Simulation summary

Q: What does r²SCAN-D4/SMD//B3LYP-D4 give for Si–Ge bond cleavage in SiH(GeH<sub>3</sub>)F-GeH<sub>3</sub> (a cluster model of SiGe) by F⁻ in aqueous solution (3 extra explicit H2O, [etchant] = 1 M, associative pathway) (remark: this method missed its lab check)?
A: The Gibbs energy of the product complex relative to the separated reactants (25 °C) is -76.7 kJ/mol.

Task: estimate the PBE0-D3(BJ)/SMD//B3LYP-D4 result for the aqueous oxidation of the Ga-As bond of Ga(OH)2(H2O)-AsH2 (a cluster model of GaAs) by HO2⁻ (3 further explicit waters, etchant at 1 mol/L, multistep oxidation) (remark: this method missed its lab check; includes the metal's uptake of water; the metal may hold too few waters).
Answer: Gibbs energy of the product complex relative to the separated reactants (25 °C) -346.4 kJ/mol

Q: What does ωB97M-V/C-PCM//B3LYP-D4 give for the aqueous cleavage of the Si-O bond of SiF2-O in the ring SiF2O(SiH2O)4 (a cluster model of SiO2) by F⁻ (3 extra explicit H2O, [etchant] = 1 M, associative pathway) (remark: this method missed its lab check)?
A: The Gibbs energy of the product complex relative to the separated reactants (25 °C) is -9.0 kJ/mol.

Task: estimate the r²SCAN-D4/SMD//B3LYP-D4 result for the aqueous-phase reaction of H2O with Si(OH)<sub>3</sub>-SiH<sub>2</sub>OH (Si cluster model) that breaks the Si-Si bond (model with 3 extra explicit waters, reacting associatively in pure water) (remark: this method missed its lab check).
Answer: Gibbs energy of the product complex relative to the separated reactants (25 °C) -119.4 kJ/mol

Q: What does ωB97M-V/C-PCM//B3LYP-D4 give for wet-chemical scission of the tin silicate model compound Si(OH)<sub>3</sub>–OSn(OH)<sub>3</sub> at its Si–O linkage by F⁻ in aqueous medium (3 extra explicit H2O, [etchant] = 1 M, associative pathway) (remark: this method missed its lab check; includes the metal's uptake of water; the metal may hold too few waters; forms with a further bridge, which can be much lower, were left out)?
A: The Gibbs energy of the product complex relative to the separated reactants (25 °C) is -62.7 kJ/mol.

Q: What does PBE0-D3(BJ)/SMD//B3LYP-D4 give for the aqueous cleavage of the Si-N bond of SiH(NH2)2-NHSiH3 (a cluster model of hydrogen-rich nitride or polysilazane) by F⁻ (3 extra explicit H2O, [etchant] = 1 M, associative pathway) (remark: this method missed its lab check)?
A: The Gibbs energy of the product complex relative to the separated reactants (25 °C) is 3.8 kJ/mol.

Task: estimate the ωB97M-V/SMD//B3LYP-D4 result for the aqueous cleavage of the Ge-Ge bond of GeF3-GeH3 (a cluster model of germanium) by F⁻ (3 further explicit waters, etchant at 1 mol/L, associative path) (remark: this method missed its lab check).
Answer: Gibbs energy of the product complex relative to the separated reactants (25 °C) -11.8 kJ/mol

Task: estimate the r²SCAN-D4/SMD//B3LYP-D4 result for the wet-etch step in which H<sub>2</sub>SO<sub>4</sub> in water breaks the Si-O bond of the SiO<sub>2</sub> cluster model Si(OH)<sub>2</sub>F-OSiH<sub>3</sub> (microsolvated by 3 additional H2O, c(preassociated etchant) = 1 mol/L, associative path) (remark: this method missed its lab check).
Answer: Gibbs energy of the product complex relative to the separated reactants (25 °C) 39.3 kJ/mol

Q: What does LC-ωPBE-D3(BJ)/SMD//B3LYP-D4 give for the aqueous cleavage of the Hf-O bond of Hf(OH)3-OHf(OH)3 (a cluster model of HfO2) by F⁻ (no further explicit waters, etchant at 1 mol/L, a path on which the metal first binds the new group) (remark: this method missed its lab check; includes the metal's uptake of water; the metal may hold too few waters; with so few waters the separated reactants lie too high, so the etchant seems too reactive; forms with a further bridge, which can be much lower, were left out)?
A: The Gibbs energy of the product complex relative to the separated reactants (25 °C) is 4.5 kJ/mol.

Q: What does PBE0-D3(BJ)/SMD//B3LYP-D4 give for the aqueous cleavage of the Si-O bond of Si(C2H5)(OH)2-OSiH3 (a cluster model of a low-k film or a silane's monolayer) by HF with H3O⁺ (microsolvated by 3 additional H2O, c(preassociated etchant) = 1 mol/L, associative path) (remark: this method missed its lab check)?
A: The Gibbs energy of the product complex relative to the separated reactants (25 °C) is 10.3 kJ/mol.

Task: estimate the ωB97M-V/SMD//B3LYP-D4 result for Si–O bond cleavage in Si(OH)F<sub>2</sub>-OH via acid hydrolysis with H<sub>3</sub>O⁺ in water (3 extra explicit H2O, [etchant] = 1 M, associative pathway) (remark: this method missed its lab check; probably too high, as the hydronium must stay beside the bond).
Answer: Gibbs energy of the product complex relative to the separated reactants (25 °C) 30.4 kJ/mol

Q: What does r²SCAN-D4/SMD//B3LYP-D4 give for the aqueous cleavage of the Ti-O bond of Ti(OH)2F-OTi(OH)3 (a cluster model of TiO2) by HF (3 further explicit waters, etchant at 1 mol/L, a path on which the metal first binds the new group) (remark: this method missed its lab check; includes the metal's uptake of water; the metal may hold too few waters; forms with a further bridge, which can be much lower, were left out)?
A: The Gibbs energy of the product complex relative to the separated reactants (25 °C) is -13.2 kJ/mol.